compound  symmetry  system  theory  mean density of states in a window of roughly ±0.4 eV centred on E_F [states/eV per atom]
Nb3Au2  I4/mmm  Sn substituting for Au, 1 in 10  N12-SX  0.418
YCu4Ga  #65  In_Ga defect, 1/6 substitution  DFT (PBEsol)  0.491